r2SCAN+rVV10 gives the removal of one surface atom as SiBr4(g) on Br-exchanged Si(110):H (one H per top Si atom) with 7.2 H per nm² converted to Br (1.25 nm^2 surface supercell) (remark: not checked against measurements; a rebuilt layer, which a real surface needn't reach; an upper bound) a removal energy at the easiest site found, with any ligands taken from the surface of 5.27 eV.
RPBE//r2SCAN+rVV10 gives the removal of one surface atom as AlF3(g) on F/Al(111) with 29.0 F atoms nm⁻² adsorbed on the originally clean surface (0.83 nm^2 surface supercell) (remark: not checked against measurements; a rebuilt layer, which a real surface needn't reach; an upper bound) a removal energy at the easiest site found, with any ligands taken from the surface of 3.78 eV.